PBE0 gives tetragonal As1 Ga3 P2 (No. 119) a calculated electronic band gap of 2.80 eV.
HSEsol gives tetragonal C1 O4 Si1 (No. 82) a calculated electronic band gap of 8.79 eV.
GGA-PBEsol predicts that monoclinic Cu7 In1 O4 (No. 10) (uniaxial [001] strain of +2%) has an avg. transverse strain εT of -1.121 %.
r²SCAN gives trigonal ordered ZnS0.5Se0.5 (No. 156) (-1.2% (0001) biaxial strain) a calculated electronic band gap of 1.95 eV.